## Hf4MoNb4Ta3 (I4mm)
GGA-PBEsol results
average DOS within approximately ±0.4 eV of the Fermi level: 1.352 states/eV per atom
HfTaNb–HfMoNb mixing energy (P4/nmm endmembers as reference): 8.147 meV atom⁻¹

## Mn2IrN (P-6m2), Co substituting for Mn, 1 in 18
r²SCAN results
average DOS within approximately ±0.4 eV of the Fermi level: 1.005 states/eV per atom

## CHfTeZr (P-3m1), tungsten incorporated on the hafnium sublattice (WHf), site fraction 1/8
HSE results
average DOS within approximately ±0.4 eV of the Fermi level: 0.239 states/eV per atom

## Ni3RuTi4 (P4/mmm)
HSE results
average DOS within approximately ±0.4 eV of the Fermi level: 0.834 states/eV per atom

## ZrTiV2N4 (R3m), O substituting for N (site 4 of 8), 12.5% O
MVS results
average DOS within approximately ±0.4 eV of the Fermi level: 0.600 states/eV per atom

## MoN (P63/mmc)
LDA results
average DOS within approximately ±0.4 eV of the Fermi level: 0.424 states/eV per atom

## AgAu9Mn2 (P4/mmm)
GGA-PBEsol results
remark: not the ground state
average DOS within approximately ±0.4 eV of the Fermi level: 0.483 states/eV per atom
DOS spin polarization near EF: -41.87 %
largest local magnetic moment (spin contribution): 4.193 μ_B

## CuMo2Ti3 (P4/mmm)
GGA-PBEsol results
average DOS within approximately ±0.4 eV of the Fermi level: 1.113 states/eV per atom

## Sc10Sb3As3 (P-62m), neutral Sc-on-As antisite, 32-atom cell
r²SCAN results
average DOS within approximately ±0.4 eV of the Fermi level: 0.854 states/eV per atom

## Cu2Rh2Zn3 (R-3m), ruthenium incorporated on the rhodium sublattice (RuRh), doped with 12.5% ruthenium
HSE results
average DOS within approximately ±0.4 eV of the Fermi level: 0.372 states/eV per atom

## WMoRu3Co3 (P-6m2)
WC results
average DOS within approximately ±0.4 eV of the Fermi level: 0.956 states/eV per atom

## Au2Nb3 (I4/mmm), tin incorporated on the gold sublattice (SnAu), site fraction 1/10
GGA-PBEsol results
average DOS within approximately ±0.4 eV of the Fermi level: 0.600 states/eV per atom